Simulation summary

GGA-PBE run on PtCoFe (P3m1, trigonal) finished: magnetic moment per atom = 1.58 μ_B/atom
vdW-DF-C09 run on NbW2VS8 (Pmm2, orthorhombic), (010)-plane biaxial strain: +1.5% finished: magnetic moment per atom = 0.00 μ_B/atom
GGA-PBEsol run on Y2FeO4 (I4/mmm), at 4 GPa finished: average volume per atom = 11.8 Å³ per atom
GGA-PBEsol run on Y2Se2HI (Pmm2, orthorhombic), (010)-plane biaxial strain: -3% finished: lattice parameter a = 3.650 Å, lattice parameter b = 3.910 Å, unit-cell edge length c = 9.288 Å, calculated density = 5.810 g/cm^3, mean nearest-neighbor separation = 2.513 Å, minimum first-shell coordination distance d_min of I = 2.946 Å
PET-MAD-S 1.6 (machine-learned potential) run on LiBiH6 (R-3) finished: shear modulus (VRH average) = 11.51 GPa, Hill Young's modulus EH = 21.70 GPa, C11 = 21.50 GPa, C12 = -11.03 GPa, C13 = 4.41 GPa, C33 = 31.38 GPa
PET-MAD-S 1.6+D3(BJ) (machine-learned potential) run on AgLuNF (R3m, rhombohedral) finished: average volume per atom = 14.5 Å³ per atom
r2SCAN+D3(BJ) run on Ga3InN4 (Cm) (remark: doubtful: it includes the strain energy of another functional's geometry) finished: E_form = -0.49 eV/atom
revTPSS run on VIr3O8 (Cmmm, orthorhombic) finished: DOS near EF (about ±0.4 eV) = 0.460 states/eV per atom, electron spin polarization in an energy window around EF = 16.06 %, maximum spin magnetic moment on a single atom = 0.892 μB
optB88-vdW run on GaScBN3 (P3m1) finished: hole effective mass mh* harmonically averaged over directions = 0.639 m₀
GGA-PBEsol run on TiSi (Fm-3m) finished: DOS near EF (about ±0.2 eV) = 0.300 states/eV per atom, Fermi velocity averaged over the Fermi surface = 3.495 10⁵ m/s
r²SCAN run on Zn2HgSeTe2 (I-4m2) finished: average volume per atom = 28.5 Å³ per atom
PBE+D3 run on K2SnTe3 (Cmce), -2.25% biaxial strain in the (010) plane, other dimensions held finished: calculated lowest direct bandgap = 0.827 eV